Crystal	Space group	Functional	Remark	Formation energy [eV/atom]
Sr4PbSe5	I4/m	r2SCAN+rVV10	doubtful: it includes the strain energy of another functional's geometry	-2.04
CHf2N2Ta2	No. 44	PBEsol	-	-1.15